DFT results

Within r2SCAN, pyrite-type NiS₂ in Pa3̄ is found to have a mean α_L (1000 K) of 12.5 ppm/K and a mean α_L (1300 K) of 12.6 ppm/K.
Within HSE06 with spin–orbit coupling, CuAlZrS₄ in Imma is found to have a 600 K conductivity-to-relaxation-time ratio (undoped) of 0.0011 ×10¹⁸ per Ω m s and a 900 K conductivity-to-relaxation-time ratio (undoped) of 0.034 ×10¹⁸ per Ω m s.
K₂Cu₃P₄O₁₂F₄ in P2₁/c was studied in r2SCAN, where its mean onsite force constant of the potassium atoms equals 36 N/m, its mean onsite force constant of the copper atoms equals 188 N/m, its mean onsite force constant of the phosphorus atoms equals 1020 N/m, its mean onsite force constant of the oxygen atoms equals 357 N/m and its mean onsite force constant of the fluorine atoms equals 219 N/m.
Within r2SCAN with spin–orbit coupling, holes in the valence band of AgI in F4̄3m is found to have a thermopower S with 1e+18 carriers/cm³ at 900 K of 663 μV/K, a thermopower S with 1e+19 carriers/cm³ at 900 K of 466 μV/K, a thermopower S with 1e+20 carriers/cm³ at 900 K of 272 μV/K and a thermopower S with 1e+21 carriers/cm³ at 900 K of 114 μV/K.